ZrZnCu₂S₄ in I-42m, [001] axis strained uniaxially by -1.5%
functional: DFT-PBEsol
calculated electronic band gap: 1.05 eV

Cd₂BaCSe in P3m1, +1% (0001) biaxial strain
functional: DFT (LDA)
average volume per atom: 22.6 A^3/atom

inverse perovskite AlSc₃N
functional: DFT (LDA)
formation energy per atom: -1.29 eV per atom

In4PAs3 in I-42m
functional: PET-OMat-S (machine-learned potential)
longitudinal wave speed cL in a polycrystal: 4.095 km/s
transverse elastic wave velocity in the polycrystal: 2.298 km/s
Debye characteristic temperature from elastic data: 248.4 K

thulium monoantimonide in Fm-3m
functional: r²SCAN+rVV10
net magnetization: 0.85 Bohr magnetons per atom

BaTiS3 in P4mm
functional: MACE-MPA-0 (machine-learned potential)
E − E(Amm2): 3.61 meV per atom

Al₆PtNi in P-6m2
functional: PET-OMat-S (machine-learned potential)
softest optical mode frequency at q = 0 (negative if unstable): -185.9 cm^-1

Mn₂PBiS₆, 2D form
functional: DFT-HSE06
calculated electronic band gap: 0.00 eV

Zr2HfTiO8 in Immm
functional: DFT-PBEsol
longest Zr bond length in the first coordination shell: 2.106 Å

ZrCaO₂Se in P4/mmm
functional: MACE-MPA-0 (machine-learned potential)
softest optical mode frequency at q = 0 (negative if unstable): -203.7 cm^-1

ordered Sn₀.₅Si₀.₅O₂ in Pmn2₁, -1% (001) biaxial strain
functional: DFT-PBE
lattice constant a: 2.956 Å
unit cell dimension b: 9.093 Å
lattice constant c: 4.522 Å
ρ: 5.759 g/cm3
mean nearest-neighbor separation: 1.871 Å
shortest O–X distance (X in the first shell): 1.785 Å

TiSr₂N₂Br₂ in I4/mmm
functional: PBE+rVV10L
average volume per atom: 20.1 A^3/atom

diarsenic pentaselenide in Fdd2
functional: HSE03
calculated electronic band gap: 2.06 eV

Fe₄ScLa in F-43m
functional: SevenNet-0 (machine-learned potential)
longitudinal wave speed cL in a polycrystal: 3.940 km/s
transverse elastic wave velocity in the polycrystal: 1.607 km/s
Debye characteristic temperature from elastic data: 214.3 K

silicon(IV) oxide in I4₁/amd, P = 9 GPa
functional: DFT-PBEsol
enthalpy difference with respect to the P3121 structure: -55.74 meV per atom

MoWS₂Te₂ in P3m1, [1-100] axis strained uniaxially by +0.8%
functional: HSE06@PBE
calculated electronic band gap: 0.63 eV